| formula | space group | theory | remark | result |
|---|---|---|---|---|
| Ti₂Cr₂AlC₃ | P6₃/mmc | DFT (PBEsol) | - | average DOS within approximately ±0.4 eV of the Fermi level 0.557 states/eV per atom; spin polarization P close to the Fermi level 19.01 %; maximum atom-resolved spin moment 0.910 μ_B |
| ordered Cd₀.₂₅Hg₀.₇₅Se | R3m | PBE0 | - | theoretical band gap 0.53 eV |
| CaAuBi | P6₃mc | LAK | - | average DOS within approximately ±0.2 eV of the Fermi level 0.186 states/eV per atom |
| SbB₄N₅ | I4̄ | DFT (PBEsol) | without LO-TO splitting | ω_max(Γ) 964 cm⁻¹ |